Calculated properties

- SiO<sub>2</sub>(101) (α-cristobalite, 4.9 single silanols/nm²), band of the antisymmetric deformation of CH3 bonded to Si (6 modes per cell) at the reacting site after the step Hf-O-H* + SiMe3(NMe2) → Hf-O-SiMe3* + HNMe2 (earlier: HfCl4 binds at O-H and loses Cl as HCl, then H2O replaces the grafted group's Cl with OH, releasing HCl (three times)), A<sub>cell</sub> = 1.6 nm²: PBEsol (remark: not checked against measurements; another conformer than in r2SCAN+rVV10; a dipole slope is far from the other methods'; the product may have lower forms; rough, from few k-points) sum of the two in-plane components of the infrared intensity per cell 13 km/mol